compound  space group  case  method  distance from Al to its nearest atom (at the core) [Å]  Löwdin charge of Al (at the core) [e]  distance of its best site from the core's centre [Å]  excess Voronoi volume of its best site in the clean core [%]
platinum  Fm-3m  Al_Pt at the 60° 1/2⟨110⟩ dislocation, Burgers vector 1/2⟨110⟩, line along ⟨110⟩, glide plane (111), one defect per 8.3 Å of line  PBEsol  2.65  -0.49  5.3  -1.1